{"formula": "alpha-aluminium fluoride", "case": "substitutional zirconium impurity at the aluminum site", "xc": "r2SCAN", "nearest-neighbour Zr–F distance, charge state +1 [Å]": 1.99, "off-centre displacement of the Zr atom at charge +1 [Å]": 0.01, "nearest-neighbour Zr–F distance, charge state 0 [Å]": 2.05, "off-centre displacement of the Zr atom at charge 0 [Å]": 0.00, "nearest-neighbour Zr–F distance, charge state -1 [Å]": 1.96, "off-centre displacement of the Zr atom at charge -1 [Å]": 0.56}
{"formula": "the gas-phase dissociative electron attachment e⁻ + AcOnBu → CH3CH2CH2CH2OCO + CH3⁻", "case": "parent molecule: butyl acetate", "xc": "ωB97M-V//ωB97X-D3(BJ)", "remark": "not checked against measurements", "thermodynamic threshold energy at 0 K [eV]": 3.99}
{"formula": "an isolated pair of neutral B and W atoms", "case": "lowest electronic state found, spin-unrestricted", "xc": "scalar-relativistic MP2", "remark": "unlike r2SCAN's", "difference between the numbers of majority- and minority-spin electrons at 0.8 Å": 1, "difference between the numbers of majority- and minority-spin electrons at 1.6 Å": 1, "difference between the numbers of majority- and minority-spin electrons at 1.8 Å": 1}
{"formula": "hydroxylated (-111) face of monoclinic-phase ZrO2 bearing 4.5 bridging OH groups per square nanometer", "case": "C atom (bonded to H, O and 2 C) of intact adsorbed iPrOH, at a coverage of 0.75/nm²", "xc": "r2SCAN+rVV10", "remark": "a bond of the surface opens", "r(C-H) [Å]": 1.10, "r(C-O) [Å]": 1.44, "length of the C–C bond [Å]": 1.52, "z − z(top heavy atom of the adsorbate-free surface) [Å]": 1.3}